DFT results

Q: What does HSE06 give for the As-Se pair (As_Si–Se_Si) in Si (charge 0, spin 1/2, about C3v symmetry, nucleus: Se with 3 Si at 2.41 Å, part of the defect, 2.41 Å from the atom with the most spin) (remark: probably depends on the cell's size; the isotropic part lacks core polarization; in a test radical the isotropic part was over 25% off the all-electron value)?
A: The isotropic ⁷⁷Se hyperfine coupling a is 985 MHz and the axial ⁷⁷Se hyperfine coupling b (A∥ = a + 2b) is 14.1 MHz.